First-principles data

## Ba2GaAsO in P21/m
r2SCAN+rVV10 results
square root of the a-axis mean-square displacement of As at 298 K: 0.112 Å
b-axis RMS displacement of As at 298 K: 0.098 Å
root-mean-square displacement of arsenic along the c axis at 298 K: 0.118 Å
square root of the a-axis mean-square displacement of O at 298 K: 0.120 Å
b-axis RMS displacement of O at 298 K: 0.103 Å
root-mean-square displacement of oxygen along the c axis at 298 K: 0.140 Å

## LiYP4O12 in C2/c
r²SCAN results
square root of the a-axis mean-square displacement of Li at 298 K: 0.122 Å
b-axis RMS displacement of Li at 298 K: 0.102 Å
root-mean-square displacement of lithium along the c axis at 298 K: 0.116 Å
square root of the a-axis mean-square displacement of Y at 298 K: 0.075 Å
b-axis RMS displacement of Y at 298 K: 0.076 Å
root-mean-square displacement of yttrium along the c axis at 298 K: 0.075 Å